DFT results

Calculations on Ag2GeS4Zn (Pc, No. 7) (at the lattice parameters of Ag2ZnSiS4) with DD-PBE0 yield a calculated band gap of 2.37 eV. In experiments on unstrained Ag2GeS4Zn (phase not stated), the band gap is 2.5 eV (powder).
Calculations on H4Sn (C2/c, No. 15) (8 GPa) with DD-r²SCANH yield a calculated band gap of 4.56 eV.